{"formula": "AuIn2 (111)–1L-Bi2Te3 interface", "xc": "r²SCAN+rVV10 with HSE06 band edges", "remark": "this method failed a lab check: a barrier's change between two contacts, against spectra", "n-type barrier height [eV]": -0.865, "p-type barrier height [eV]": 1.303}
{"formula": "Fe2As/ZnO (000-1)", "xc": "r²SCAN with HSE06 band edges", "remark": "this method failed its lab check", "n-type barrier height [eV]": 0.23}
{"formula": "TiS2–1L-PbI2 interface", "xc": "r²SCAN+rVV10 with HSE06 band edges", "remark": "this method failed a lab check: a barrier's change between two contacts, against spectra", "n-type barrier height [eV]": 1.539}
{"formula": "Cmcm Pd3S (110) on P6_3/mmc K3Bi (10-10)", "xc": "r²SCAN+rVV10 with HSE06 band edges", "remark": "this method failed a lab check: a barrier's change between two metals on one substrate", "n-type barrier height [eV]": 0.16, "p-type barrier height [eV]": -0.10}
{"formula": "Yb/c-BN (110)", "xc": "r²SCAN with HSE06 band edges", "remark": "this method failed its lab check", "n-type barrier height [eV]": 2.22, "p-type barrier height [eV]": 3.56}
{"formula": "Td-MoTe2–1L-BiOBr interface", "xc": "r²SCAN+rVV10 with HSE06 band edges", "remark": "this method failed a lab check: a barrier's change between two contacts, against spectra", "n-type barrier height [eV]": -0.213}
{"formula": "TiTe2–1L-BiOI interface", "xc": "r²SCAN+rVV10 with HSE06 band edges", "remark": "this method failed a lab check: a barrier's change between two contacts, against spectra", "n-type barrier height [eV]": 0.118}
{"formula": "Fe (110) deposited on LaScO3 (010)", "xc": "r²SCAN+rVV10 with HSE06 band edges", "n-type barrier height [eV]": 2.70}